Crystal  Space group  System  Functional  Remark  Result
cubic Zr3GaC  Pm-3m, no. 221  -  HSE03  -  lowest zone-centre optic mode frequency (negative when imaginary) 117.9 cm-1
monoclinic GaCl2I  C2/m, no. 12  -  MACE-MPA-0+D3(BJ) (machine-learned potential)  -  mean atomic volume 34.3 A^3/atom
monoclinic ordered Cd0.75Zn0.25Se0.75Te0.25  Cm, no. 8  at a pressure of 4.5 GPa  Stillinger-Weber (force field)  -  lowest zone-centre optic mode frequency (negative when imaginary) 65.83 cm-1
Ba3Mg2Cu2Bi4  P-3m1  -  TASK  -  conduction-band effective mass 0.04 m_e
Ge3Si7  Imm2  +1% uniaxial strain along [010]  hybrid DFT (HSE06)  -  lowest zone-centre optic mode frequency (negative when imaginary) 85.20 cm-1
CrB-type calcium monosilicide  -  [100] axis strained uniaxially by -3%  PBEsol+D3  -  electronic DOS in a window of about ±0.2 eV centered on the Fermi energy 0.482 states/eV per atom; average band velocity magnitude at EF 3.947 10⁵ m/s; E(ε) − E(0) 5.944 meV atom⁻¹; uniaxial stress (+ tensile, − compressive) -2.690 GPa
tetragonal CoIn2Cu  P4/mmm, no. 123  -  WC  not the ground state; doubtful: it includes the strain energy of another functional's geometry  formation energy per atom 0.16 eV atom⁻¹
cubic Pd3RuSi8  Pm-3m, no. 221  -  SevenNet-0 (machine-learned potential)  -  lowest zone-centre optic mode frequency (negative when imaginary) -30.08 cm-1
SrSe4  C2/c  -  DFT-PBEsol  -  average distance from the Se site to the atoms in its nearest-neighbour shell 2.476 Å
trigonal BaSn2Te3  P-3m1, no. 164  -  BLYP  -  hole effective mass (harmonic mean over directions) 0.235 m_e
monoclinic Ta4CN  C2/m, no. 12  -  PET-OMat-S (machine-learned potential)  -  mean atomic volume 13.7 A^3/atom
Ta2WRu3  Amm2  -  rVV10  doubtful: it includes the strain energy of another functional's geometry  formation energy per atom -0.05 eV atom⁻¹